Relaxed structures from a DFT study of one Ne atom on free-standing graphene with a trivacancy

They can include metastable forms, forms that only their symmetry keeps from distorting, and reference structures, such as a clean host or a free molecule. Many lattices were held, and may come from another functional. Learned potentials proposed many of the starting structures, and made any amorphous part.

A sheet (69 C and 1 Ne atoms, net moment 1 μB), relaxed in r2SCAN+rVV10:
70
Lattice="14.7365 0 0 -7.3683 12.7622 0 0 0 14" pbc="T T F"
C 4.906 0.113 5.701
C 7.367 0.125 5.702
C 9.827 0.115 5.701
C 2.398 1.366 5.695
C 12.336 1.372 5.695
C 4.904 1.527 5.7
C 9.832 1.527 5.7
C 0 1.604 5.68
C 7.368 1.553 5.701
C -1.228 2.189 5.689
C 1.227 2.188 5.689
C 3.643 2.164 5.698
C 11.09 2.167 5.698
C 6.135 2.26 5.7
C 8.597 2.261 5.701
C -1.236 3.634 5.692
C 1.238 3.634 5.692
C 3.672 3.627 5.696
C 11.063 3.63 5.696
C 6.143 3.688 5.699
C 8.594 3.689 5.699
C 0 4.334 5.692
C -2.462 4.359 5.695
C 2.46 4.359 5.694
C 4.904 4.383 5.697
C 7.367 4.417 5.698
C 9.831 4.384 5.697
C -2.469 5.792 5.695
C 0.001 5.765 5.694
C 2.47 5.79 5.695
C 4.926 5.836 5.697
C 9.811 5.836 5.697
C 7.368 5.866 5.697
C -3.696 6.532 5.697
C -1.228 6.481 5.695
C 1.227 6.481 5.695
C 3.695 6.531 5.696
C 6.155 6.598 5.697
C 8.58 6.599 5.697
C -1.224 7.903 5.697
C 1.227 7.904 5.697
C -3.7 7.967 5.698
C 3.701 7.966 5.697
C 6.172 8.075 5.697
C 8.566 8.075 5.697
C -2.45 8.623 5.698
C 0 8.613 5.699
C 2.45 8.622 5.698
C -4.926 8.733 5.698
C 4.925 8.732 5.697
C 7.368 8.893 5.697
C -2.43 10.038 5.7
C 0.001 10.041 5.701
C 2.433 10.038 5.7
C -4.905 10.166 5.698
C 4.908 10.164 5.698
C 7.37 10.537 5.697
C -3.625 10.744 5.7
C 3.626 10.745 5.7
C -1.212 10.754 5.701
C 1.212 10.754 5.701
C -5.976 11.138 5.697
C 5.982 11.126 5.697
C -3.679 12.146 5.701
C 3.678 12.148 5.701
C -1.224 12.172 5.702
C 1.224 12.173 5.702
C -4.997 12.652 5.698
C 4.988 12.66 5.698
Ne 7.369 12.757 8.32

A sheet (69 C and 1 Ne atoms, net moment 1 μB), relaxed in r2SCAN+rVV10:
70
Lattice="14.7365 0 0 -7.3683 12.7622 0 0 0 14" pbc="T T F"
Ne 7.331 12.745 5.683
C 4.907 0.114 8.295
C 7.368 0.126 8.294
C 9.828 0.116 8.295
C 2.399 1.367 8.302
C 12.336 1.373 8.302
C 4.905 1.528 8.296
C 9.833 1.527 8.296
C 0.001 1.606 8.317
C 7.369 1.554 8.295
C -1.228 2.19 8.309
C 1.228 2.189 8.309
C 3.644 2.165 8.299
C 11.09 2.168 8.299
C 6.136 2.261 8.296
C 8.598 2.261 8.296
C -1.236 3.635 8.305
C 1.239 3.635 8.305
C 3.673 3.628 8.3
C 11.064 3.631 8.3
C 6.144 3.689 8.297
C 8.595 3.69 8.297
C 0.001 4.335 8.305
C -2.461 4.36 8.302
C 2.461 4.36 8.302
C 4.904 4.384 8.299
C 7.368 4.418 8.298
C 9.831 4.385 8.299
C -2.467 5.793 8.301
C 0.002 5.766 8.303
C 2.471 5.791 8.301
C 4.927 5.837 8.3
C 9.812 5.837 8.3
C 7.369 5.867 8.299
C -3.695 6.533 8.3
C -1.227 6.482 8.302
C 1.228 6.482 8.302
C 3.696 6.532 8.3
C 6.156 6.599 8.3
C 8.581 6.6 8.299
C -1.223 7.904 8.3
C 1.228 7.904 8.3
C -3.699 7.968 8.299
C 3.702 7.966 8.3
C 6.173 8.075 8.3
C 8.567 8.075 8.3
C -2.449 8.623 8.299
C 0.001 8.614 8.299
C 2.451 8.623 8.299
C -4.925 8.734 8.299
C 4.926 8.732 8.299
C 7.369 8.894 8.3
C -2.429 10.039 8.297
C 0.002 10.042 8.296
C 2.434 10.039 8.297
C -4.904 10.166 8.299
C 4.909 10.165 8.299
C 7.371 10.537 8.3
C -3.624 10.745 8.297
C 3.627 10.746 8.297
C -1.211 10.754 8.296
C 1.213 10.755 8.296
C -5.975 11.138 8.3
C 5.983 11.125 8.3
C -3.678 12.147 8.296
C 3.679 12.148 8.296
C -1.223 12.172 8.295
C 1.225 12.174 8.295
C -4.995 12.653 8.299
C 4.988 12.662 8.299
